DFT results

When a self-trapped hole in triclinic IrO9P3 (P-1) is calculated with r²SCAN, the polaron self-trapping energy is 0.55 eV, the E_t − E_v is 1.21 eV, the lattice distortion energy is 0.66 eV and the hopping activation energy E_a is 0.21 eV.

When a self-trapped electron in orthorhombic Ba2C2F3O6Y (Pbcn) is calculated with r²SCAN, the polaron self-trapping energy is 1.87 eV, the E_c − E_t is 4.50 eV, the lattice distortion energy is 2.63 eV and the hopping activation energy E_a is 1.03 eV.